## CeHfNi8B2 (P6/mmm)
r2SCAN results
bulk modulus: 192 GPa

## rhombohedral Mg3TeO6 (R-3)
r2SCAN+rVV10 results
volume: 10.9 Å³/atom

## monoclinic MnFe3SiN5 (Cc)
r2SCAN results
density: 4.86 g/cm³
energy above competing phases: 41 meV/atom
cohesive energy: 5.04 eV/atom

## tetragonal Fe7ZnC (I-4m2), transition: Curie
PBE force theorem, Monte Carlo results
Curie temperature by the force theorem: 1144 K

## rhombohedral SmSn4Sb3Te2 (R-3m)
r2SCAN results
remark: 4f moments left out
magnetic moment: 0.00 μB/atom

## orthorhombic CsMnFeTe3 (C2221)
HSE06 results
theoretical band gap: 0.97 eV

## monoclinic Th(SeO3)2 (C2/c)
r2SCAN+rVV10 results
theoretical least direct gap: 4.70 eV

## chalcopyrite CdGeP2 (I-42d)
HSE06 results
theoretical band gap: 1.75 eV
experiment: band gap = 1.72 eV (chalcopyrite)

## orthorhombic Na2Au (Pnma)
r2SCAN results
formation energy: -0.23 eV/atom

## AgVCl6 (R-3)
r2SCAN+rVV10 results
density: 3.52 g/cm³
energy above competing phases: 11 meV/atom
cohesive energy: 3.12 eV/atom

## orthorhombic InGaS3 (Cmc21)
PBE results
magnetic moment: 0.00 μB/atom

## monoclinic BeMnCrO4 (P21/c)
r2SCAN+U results
formation energy: -2.41 eV/atom

## rhombohedral Zr2TiNb6Cu (R-3m)
r2SCAN results
largest atomic moment: 0.77 μB
magnetisation: 0.00 T
size of the spin polarisation at Fermi level: 0.0 %
lead of parallel spins over the best other order: -14 meV per magnetic atom

## orthorhombic LiYZr2O6 (Pmc21)
r2SCAN results
magnetic moment: 0.00 μB/atom

## hexagonal RhOF (P63mc)
optB86b-vdW results
formation energy: -1.06 eV/atom

## orthorhombic Ca2AgBiS4 (Fmmm)
HSE06 results
theoretical band gap: 1.66 eV

## NiPt3S4 (P42/m)
r2SCAN results
bulk modulus: 157 GPa

## trigonal LiTaN2 (P-3m1)
r2SCAN results
volume: 11.4 Å³/atom

## orthorhombic CaLaW4Si4C2 (Cmmm), spin-paired calculation
r2SCAN results
volume: 16.1 Å³/atom

## orthorhombic Ba2Si (Pnma)
HSE06 results
theoretical band gap: 0.31 eV

## monoclinic Ca3ScPd12Ge2 (P21/m)
r2SCAN results
volume: 17.6 Å³/atom

## orthorhombic LuB2C4 (Cmmm)
r2SCAN results
formation energy: -0.27 eV/atom

## orthorhombic IrSbS (Pca21)
HSE06 results
theoretical least direct gap: 2.35 eV

## trigonal CaCu2Te2 (P-3m1)
r2SCAN results
density: 5.89 g/cm³
energy above competing phases: 75 meV/atom
cohesive energy: 3.61 eV/atom